DFT results

orthorhombic K3Ta2TcO8F (space group Cmmm) was studied in DFT-r2SCAN, where its magnetic moment per atom equals 0.00 μB per atom.
Within DFT-r2SCAN, ClO2F (space group P212121) is found to have a magnetic moment per atom of 0.00 μB per atom.
orthorhombic LiAlO2 (space group Pmmn) was studied in DFT-HSE06, where its magnetic moment per atom equals 0.00 μB per atom.
monoclinic PdTiMoO6 (space group C2/c) was studied in DFT-r2SCAN, where its magnetic moment per atom equals 0.00 μB per atom.
Within DFT-r2SCAN, orthorhombic CaIr5Si3 (space group Cmcm) is found to have a magnetic moment per atom of 0.00 μB per atom.
orthorhombic Ti6CuGa (space group Pmna) was studied in DFT-r2SCAN (remark: the magnetic order is undecided), where its magnetic moment per atom equals 0.00 μB per atom.
triclinic K5Co7O12 (space group P1) was studied in r2SCAN+U, where its magnetic moment per atom equals 0.08 μB per atom.
Within DFT-r2SCAN, ScSi3N5 (space group P21/m) is found to have a magnetic moment per atom of 0.00 μB per atom.